First-principles data

Task: estimate the transition-state theory on r2SCAN+rVV10 result for the reaction Si-H + NH3 → Si-NH2 + H2 of one molecule with one Si-H bond in silicon-rich amorphous SiN:H network in which H makes up 13% of the atoms (Si52N56H16 cell) (at one 1.49 Å bond picked for a low transition state, with the attacked Si bonded to 2 H and 2 N, and the leaving H to 1 Si) (remark: not checked against measurements; the glass is a bond-switching model; other bonds change too; no tunnelling or back reaction).
Answer: log10 of the prefactor in s⁻¹ (including the zero-point term, 25 °C) 13.9, log10 of the rate constant in s⁻¹ (once the molecule is beside the bond, 400 °C) 5.1, log10 of the rate per bond in s⁻¹ (in equilibrium with the gas at 1 bar, 400 °C) -0.9, log10 of the prefactor in s⁻¹ (including the zero-point term, 400 °C) 12.6, log10 of the rate constant in s⁻¹ (once the molecule is beside the bond, 900 °C) 7.9 and log10 of the rate per bond in s⁻¹ (in equilibrium with the gas at 1 bar, 900 °C) 1.5

Task: estimate the transition-state theory on r2SCAN+rVV10 result for the reaction Si-O + H2S → Si-SH + H-O of one molecule with one Si-O bond in methyl-terminated OSG (SiCOH) with Me/Si ≈ 0.33 (Si30C10O55H30 cell) (at one 1.62 Å bond picked for a low transition state, with the attacked Si bonded to 4 O, and the leaving O to 2 Si at an angle of 122° to the bond) (remark: not checked against measurements; the glass is a bond-switching model; no tunnelling or back reaction).
Answer: log10 of the prefactor in s⁻¹ (including the zero-point term, 25 °C) 12.2, log10 of the rate constant in s⁻¹ (once the molecule is beside the bond, 400 °C) -0.4, log10 of the rate per bond in s⁻¹ (in equilibrium with the gas at 1 bar, 400 °C) -3.5, log10 of the prefactor in s⁻¹ (including the zero-point term, 400 °C) 11.5, log10 of the rate constant in s⁻¹ (once the molecule is beside the bond, 900 °C) 4.5 and log10 of the rate per bond in s⁻¹ (in equilibrium with the gas at 1 bar, 900 °C) 0.5